First-principles data

| Compound | Space group | Functional | Result |
|---|---|---|---|
| Al2PdCr | P4/mmm | DFT (r2SCAN) | nearest neighbours (Cr–Al) 2.65 Å; nearest neighbours (Pd–Al) 2.65 Å |
| PtRuNiTi | Pmmm | DFT (r2SCAN) | nearest neighbours (Ni–Pt) 2.62 Å; nearest neighbours (Ti–Ru) 2.62 Å |